| Crystal | Space group | Theory | Calculated min. direct gap [eV] |
|---|---|---|---|
| CsCaAs | P4/nmm | HSE06 hybrid DFT | 2.52 |
| Sr2TlI5 | Cc | DFT (PBE) | 3.76 |